First-principles data

HSE06 predicts that CoVO4 (Cmcm) has a theoretical direct band gap of 3.27 eV and a theoretical SOC-corrected band gap of 3.11 eV.

r2SCAN+rVV10 gives C12H17IO3 (P21) a theoretical direct band gap of 3.71 eV and a theoretical SOC-corrected band gap of 3.63 eV.

HSE06 predicts that NaCdSe (P-1) has a theoretical direct band gap of 1.99 eV and a theoretical SOC-corrected band gap of 1.69 eV.

HSE06 gives paracostibite CoSbS a theoretical direct band gap of 1.24 eV, a theoretical SOC-corrected band gap of 1.01 eV and a theoretical SOC-corrected minimum direct gap of 1.25 eV. In the lab, CoSbS (Pbca) shows a band gap of 0.69 eV (thermal gap from high-temperature resistivity, Arrhenius fit of resistivity) and a band gap of 0.5 eV (pararammelsbergite type, thermal gap, from data above 600 K, resistivity vs temperature).

HSE06 gives RbAuBr4 (P21/c) a theoretical direct band gap of 2.53 eV, a theoretical SOC-corrected band gap of 2.38 eV and a theoretical SOC-corrected minimum direct gap of 2.45 eV.

HSE06 gives NiPt(BO3)2 (R-3) a theoretical direct band gap of 3.99 eV and a theoretical SOC-corrected band gap of 3.91 eV.

HSE06 gives KZnSbS3 (P21/m) a theoretical direct band gap of 2.70 eV, a theoretical SOC-corrected band gap of 2.51 eV and a theoretical SOC-corrected minimum direct gap of 2.62 eV.

HSE06 gives RbScIn2Cl6 (R-3) a theoretical direct band gap of 4.18 eV and a theoretical SOC-corrected band gap of 4.08 eV.

HSE06 predicts that C12H10CuN6S2 (C2/c) has a theoretical direct band gap of 2.30 eV.

HSE06 predicts that C16H14NPS2 (Pc) has a theoretical direct band gap of 3.80 eV and a theoretical SOC-corrected band gap of 3.76 eV.

HSE06 gives Tl2CdSnO6 (R3) a theoretical direct band gap of 1.16 eV, a theoretical SOC-corrected band gap of 1.10 eV and a theoretical SOC-corrected minimum direct gap of 1.13 eV.

GW (G0W0@HSE06) gives zinc-blende InAs a theoretical direct band gap of 0.51 eV, a renormalisation factor Z at the valence-band maximum of 0.75 and a quasiparticle weight at the conduction band minimum of 0.77. Experiment gives InAs (F-43m) a band gap of 0.35 eV (zincblende, 300 K).

HSE06 gives Na3Mg2IrO6 (C2/m) a theoretical direct band gap of 1.58 eV.

HSE06 predicts that K3FeV2O8 (P-3m1) has a theoretical direct band gap of 3.36 eV.

HSE06 gives C12H14CoF2N2O8 (C2/m) a theoretical direct band gap of 3.88 eV.

HSE06 gives RbKAs2P (Fmmm) a theoretical direct band gap of 0.98 eV and a theoretical SOC-corrected band gap of 0.98 eV.